DFT results

single water molecule incorporated molecularly or as two hydroxyl groups in amorphous InGaZnO4 with a low density of 5.24 g cm⁻³, at a site beside a void where it rests at charge 0 as two hydroxyls, with O bonded to In at 2.06 Å, In at 2.09 Å, and O bonded to Zn at 2.02 Å, In at 2.33 Å, In at 2.38 Å, Fermi level at the conduction band minimum, against water vapour by HISS (remark: a learned potential made the glass; not checked against measurements, and a related check on crystals missed; without dispersion; one site in one model) => defect formation energy, q = 0 -0.86 eV
adsorbed TaCl2 on Si-terminated TaSi2(10-12) by r2SCAN+rVV10//rev-vdW-DF2 (remark: the same calculation in rev-vdW-DF2 missed its lab check) => ΔE_f (vs. Ta(s), HCl(g), H2(g)) -3.14 eV
single Cl-for-O substitution in an amorphous oxide with cation composition In:Ga:Zn = 1:4:1, at an O site originally bonded to Ga at 1.82 Å, Zn at 1.96 Å, In at 2.08 Å, Fermi level at the conduction band minimum, against ½Cl2 and ½O2 by DD-PBE0 (remark: a learned potential made the glass; not checked against measurements; one site in one model) => defect formation energy, q = +1 2.67 eV
V_Si near the SiO2/Si(111) interface, 0.9 Å into the Si from interface 1, at a site bonded to 1 O + 3 Si, Fermi level at the VBM of Si, against Si by r²SCAN (remark: one site in one model; includes a wider rearrangement of the stack; the carrier is trapped on other atoms nearby; a lower state of another sort isn't counted; not checked against measurements) => formation energy (q = -2) 5.13 eV
CH3C(O)CCHC(CCH)CH(C)CH2 on the (10-15) surface of ruthenium by optB88-vdW//rev-vdW-DF2 (remark: the same calculation in rev-vdW-DF2 missed its lab check) => E_f [CH4(g)/H2O(g)/H2(g) reference] 8.98 eV
Co/Si-terminated CoSi(100) with adsorbed CH3CHCH by rev-vdW-DF2 (remark: this method missed its lab check) => ΔE_form (ref. CH4(g) and H2(g)) 1.83 eV
COOH on the (110) surface of molybdenum by r2SCAN+rVV10//rev-vdW-DF2 (remark: the same calculation in rev-vdW-DF2 missed its lab check) => E_f [H2O(g)/CH4(g)/H2(g) reference] 0.60 eV
cyclo[CCCH2CHCHCHCHCH] on the Si termination of IrSi(011) (axis setting b < a < c) by r2SCAN+rVV10//rev-vdW-DF2 (remark: the same calculation in rev-vdW-DF2 missed its lab check) => ΔE_form (ref. CH4(g) and H2(g)) 9.82 eV